DFT results

- monoclinic Ga2SeS in C2/m, #12, ultrathin sheet, 2-layer stack: PBE+D3(BJ) ionization potential 5.7 eV
- rhombohedral BeZnSTe (11-20) surface in R3m, #160, 7.8 Å thick film: DFT (LDA) ionization potential 5.6 eV
- tetragonal Ga2AlP3 (1 0 0) surface in I-4m2, #119, 3.9 Å thick film: PBE+D3 ionization potential 5.7 eV
- α-quartz SiO2 (0001) surface, 9.1 Å thick film: DFT-PBE ionization potential 8.3 eV [measured: SiO2 (amorphous): ionisation energy 9.4 eV]
- trigonal LuF3 (11-20) surface in P-3m1, #164, 7.7 Å thick film: DFT (r2SCAN) ionization potential 9.2 eV
- Cd2Hg2ZnS5 in Imm2, (100) surface, 6.1 Å film: rSCAN ionization potential 5.9 eV
- rock-salt AgCl in Fm-3m, (001) surface, 16.8 Å film: DFT-PBE ionization potential 5.5 eV [measured: AgCl (Fm-3m): ionisation energy 7.55 eV (UPS)]
- rhombohedral Y3AlN4 (11-20) surface in R-3m, #166, 8.3 Å thick film: DFT-PBEsol ionization potential 3.0 eV
- hexagonal YSeH (11-20) surface in P-6m2, #187, 3.8 Å thick film: PW91 ionization potential 5.8 eV
- rhombohedral Pb2SSe (11-20) surface in R-3m, #166, 4.2 Å thick film: revPBE ionization potential 4.7 eV
- TlI, (110) slab, t ≈ 15 Å, outermost Tl atoms replaced with Rb: DFT (LDA) ionization potential 4.7 eV
- wurtzite GaP (10-10) surface in P63mc, #186, 10.1 Å thick film: DFT-PBE ionization potential 5.3 eV [measured: GaP (F-43m): ionisation energy 6 eV (approximate)]
- monoclinic Sn3S2Se4 in Cm, #8, ultrathin sheet, 2-layer stack: r2SCAN+D3(BJ) (remark: doubtful) ionization potential 6.2 eV
- trigonal InGaS2 in P3m1, #156, ultrathin sheet, 4-layer stack: hybrid DFT (HSE06) (remark: doubtful) ionization potential 6.6 eV
- β-SiC (1 1 0) surface, 15.5-Å-thick slab passivated with hydrogen: DFT-PBE ionization potential 5.1 eV
- GaAlAs2 in P3m1, (11-20) surface, 8.0 Å film: PBE+D3 ionization potential 5.3 eV